Computed values

Calculations on an isolated system of one neutral calcium atom and one neutral barium atom (b = 0 trajectory on the lowest electronic state found, as a function of relative translational energy) with scalar-relativistic MP2 (remark: not checked against measurements; less sure, as one determinant describes the pair poorly) yield a minimum internuclear distance at a collision energy of 3 eV of 2.505 Å. With DD-PBE0 on HSE06 geometries, we obtain for interstitial Ta in β-Si3N4 (space group P63/m) (charge +3, spin 1, about S6 symmetry, nucleus: Si with 4 N at 1.71 to 1.80 Å, 3.48 Å from the atom with the most spin, mean of 6 alike) (remark: the isotropic part lacks core polarization) an isotropic hyperfine constant a(²⁹Si) of -7.93 MHz and an axial component b of the ²⁹Si hyperfine tensor (A∥ = a + 2b) of -0.62 MHz.